{"formula": "N on C's site with added H near the interface of nitrided SiO2 on the polar faces of 4H-SiC", "case": "d = 1.4 Å into 4H-SiC, interface 1, 4H-SiC (0001) (Si face)/nitrided SiO2", "xc": "DFT-r2SCAN", "remark": "one site in one model; its depth differs with its charge; the same calculation in HSE06 missed its lab check", "thermodynamic transition level ε(+2/0) relative to the 4H-SiC valence band maximum [eV]": 1.71}